Computed values

InGa3N4 (Cm) by r²SCAN → mean linear thermal expansion (1300 K) 6.1 ppm/K
Sb2AsS2 (C2/m) by HSE06 + spin-orbit coupling → undoped Seebeck coefficient (third, 300 K) 146 μV/K, undoped Seebeck coefficient (third, 600 K) 102 μV/K, undoped Seebeck coefficient (third, 900 K) 92 μV/K